Computed values

DFT-PBE run on cubic Lu4Os7Ge6 (Im-3m) finished: volume = 16.8 Å³ per atom
DFT-PBE run on KNO3 (I4cm) finished: density = 2.20 g/cm³, energy above competing phases = 25 meV/atom, cohesive energy = 4.09 eV/atom [measured: KNO3 (Pnma): cohesive energy = 1804.1 kJ/mol (enthalpy of atomisation at 298 K); KNO3 (α, orthorhombic, G0_2, Pnma): density = 2.109 g/cm³]
DFT-r2SCAN run on rhombohedral Zr2CAs (R-3m) finished: volume = 16.4 Å³ per atom
r²SCAN+rVV10 run on triclinic VTcCl6 (P1) finished: density = 3.40 g/cm³, energy above competing phases = -39 meV/atom, cohesive energy = 3.81 eV/atom
DFT-r2SCAN run on orthorhombic Sr2AlH4(BH4)2Cl (C222_1) finished: theoretical least direct gap = 4.76 eV
DFT-r2SCAN run on monoclinic Zn4Ni3Co2Se9 (C2) finished: net magnetic moment = 0.00 μB per atom
DFT-r2SCAN run on Li2Rh4ZnGa (R-3m) finished: formation energy = -0.38 eV per atom
DFT-r2SCAN run on orthorhombic Ti3MoB6 (Amm2) finished: net magnetic moment = 0.00 μB per atom
r²SCAN+U run on monoclinic iron dititanate (Cc) finished: net magnetic moment = 0.00 μB per atom
DFT-r2SCAN run on Lu5Os3Ir8B2 (Amm2), no spin finished: density = 17.37 g/cm³, cohesive energy = 7.14 eV/atom, states at Fermi level = 0.624 per eV per atom
r²SCAN+rVV10 run on monoclinic HeCdV2O6 (C2/m) finished: net magnetic moment = 0.00 μB per atom
DFT-PBE run on Ti6GaAl (P-6m2) finished: density = 4.82 g/cm³, energy above competing phases = 1 meV/atom, cohesive energy = 5.02 eV/atom, states at Fermi level = 0.65 per eV per atom